Simulation summary

compound & symmetry & functional & remark & energy of mixing from BaCaAg2As2 and BaCaAg2P2 in the P-3m1 structure [meV/atom] \\
\hline
Ba$_{2}$Ca$_{2}$Ag$_{4}$AsP$_{3}$ & #8 & optB88-vdW & doubtful: it includes the strain energy of another functional's geometry & 2.310 \\